Computed values

The (010) surface of In2GaAsSb2 (space group Imm2) (13.5 Å film) was studied in revPBE+D3 (remark: doubtful: it includes the strain energy of another functional's geometry), where its surface energy σ equals 0.59 J m⁻².
The (100) surface of B11 TiAg (space group P4/nmm) (5.7 Å film) was studied in PBEsol, where its surface energy σ equals 1.84 J m⁻².
The (11$\bar{2}$0) facet of In$_2$GaAs$_2$Sb (space group P3m1, no. 156) (6.6 Å film) was studied in PBE, where its surface energy σ equals 0.39 J m⁻².
Within RPBE, the (110) facet of TiCo$_2$Hg (space group Fm$\bar{3}$m, no. 225) (8.6 Å film) (remark: doubtful: it includes the strain energy of another functional's geometry) is found to have a surface energy σ of 1.73 J m⁻².
Within PBEsol, the (0001) facet of Sc$_3$Cd (space group P6$_3$/mmc, no. 194) (15.6 Å film) (remark: doubtful: it includes the strain energy of another functional's geometry) is found to have a surface energy σ of 1.31 J m⁻².
Within r2SCAN, the (10$\bar{1}$0) facet of NiAs-type IrSn (3.5 Å film) (remark: doubtful: it includes the strain energy of another functional's geometry) is found to have a surface energy σ of 1.49 J m⁻².
The (010) facet of NbW$_2$MoSi$_8$ (space group Cmmm, no. 65) (7.9 Å film) was studied in PET-OMat-S (machine-learned potential), where its surface energy σ equals 2.13 J m⁻².
The (101) facet of CuO (space group P4$_2$/mmc, no. 131) (5.0 Å film) was studied in PBEsol, where its surface energy σ equals 0.65 J m⁻².
Within PET-OMat-S (machine-learned potential), the (110) facet of tetragonal WSi$_2$ (13.6 Å film) is found to have a surface energy σ of 2.02 J m⁻².
The (10-10) surface of wurtzite AlAs (space group P63mc) (6.9 Å film) was studied in LDA, where its surface energy σ equals 0.78 J m⁻².
Within r2SCAN+rVV10, the (010) facet of Cd$_2$HgSTe$_2$ (space group Imm2, no. 44) (4.5 Å film) (remark: doubtful: it includes the strain energy of another functional's geometry) is found to have a surface energy σ of 0.32 J m⁻².
Within PBE, the (110) facet of zinc-blende InP (space group F$\bar{4}$3m, no. 216) (6.3 Å film) is found to have a surface energy σ of 0.62 J m⁻². In experiments on the (110) surface of InP (F-43m), the surface energy is 0.86 J/m² ((110) face, fracture surface energy).
Within r2SCAN, the (110) facet of galena (PbS) (space group Fm$\bar{3}$m, no. 225) (6.3 Å film) (remark: doubtful: it includes the strain energy of another functional's geometry) is found to have a surface energy σ of 0.67 J m⁻².
Within r2SCAN, the (0001) facet of C40 VSi$_2$ (10.6 Å film) (remark: doubtful: it includes the strain energy of another functional's geometry) is found to have a surface energy σ of 2.10 J m⁻².
Within PET-OMAD-S (machine-learned potential), the (0001) surface of C40 NbSi2 (space group P6222) (10.9 Å film) is found to have a surface energy σ of 2.13 J m⁻².
The (001) facet of MgCuAs (space group P4/nmm, no. 129) (12.6 Å film) was studied in RPBE (remark: doubtful: it includes the strain energy of another functional's geometry), where its surface energy σ equals 0.46 J m⁻².
The (11$\bar{2}$0) facet of MgZnO$_2$ (space group P3m1, no. 156) (6.6 Å film) was studied in PBE, where its surface energy σ equals 1.09 J m⁻².
Within PET-OMAD-S (machine-learned potential), the (010) facet of SnSi$_5$C$_2$ (space group Cm, no. 8) (8.9 Å film) is found to have a surface energy σ of 1.19 J m⁻².
Within PET-OMAD-S (machine-learned potential), the (11-20) surface of Sn2GeSeTe2 (space group P3m1) (6.4 Å film) is found to have a surface energy σ of 0.47 J m⁻².
The (101) facet of argutite (GeO$_2$) (7.2 Å film) was studied in rigid-ion Morse (force field), where its surface energy σ equals 2.14 J m⁻².
Within PBEsol, the (11$\bar{2}$0) facet of In$_2$GaP$_3$ (space group P3m1, no. 156) (6.1 Å film) is found to have a surface energy σ of 0.74 J m⁻².
Within PET-OMat-S (machine-learned potential), the (0001) surface of β-Sn3N4 (space group P63/m) (3.4 Å film) is found to have a surface energy σ of 0.78 J m⁻².
The (110) surface of Fe2CoNi (space group P4/mmm) (8.1 Å film) was studied in LDA (remark: doubtful: it includes the strain energy of another functional's geometry), where its surface energy σ equals 2.46 J m⁻².
Within PBEsol, the (001) facet of eta-AuSn$_4$ (space group Ccce, no. 68) (6.5 Å film) is found to have a surface energy σ of 0.57 J m⁻².
Within PBE+D3(BJ), the (100) facet of LaAgOS (space group P4/nmm, no. 129) (4.0 Å film) (remark: doubtful: it includes the strain energy of another functional's geometry) is found to have a surface energy σ of 1.05 J m⁻².
Within SevenNet-0 (machine-learned potential), the (100) facet of TiVGe$_2$Si$_2$ (space group C2, no. 5) (8.3 Å film) is found to have a surface energy σ of 1.07 J m⁻².
The (110) facet of RuCoSi$_2$ (space group P4/mmm, no. 123) (8.1 Å film) was studied in WC (remark: doubtful: it includes the strain energy of another functional's geometry), where its surface energy σ equals 1.32 J m⁻².
The (100) facet of In$_6$Al (space group C2/m, no. 12) (17.5 Å film) was studied in PBE, where its surface energy σ equals 0.32 J m⁻².
Within PBEsol, the (001) facet of Ni$_2$GeSi (space group P2$_1$, no. 4) (13.8 Å film) is found to have a surface energy σ of 0.98 J m⁻².
Within PBE, the (110) facet of zinc-blende BP (11.2 Å film) (remark: doubtful: it includes the strain energy of another functional's geometry) is found to have a surface energy σ of 1.98 J m⁻².
The (110) facet of body-centered cubic Mo (17.9 Å film) was studied in PBE, where its surface energy σ equals 2.90 J m⁻². Measurements on Mo (Im-3m) find a mean surface energy of 1.96 J/m² (solid at melting point).
Within LDA, the (11-20) surface of GaAlNP (space group P3m1) (5.2 Å film) (remark: doubtful: it includes the strain energy of another functional's geometry) is found to have a surface energy σ of 0.92 J m⁻².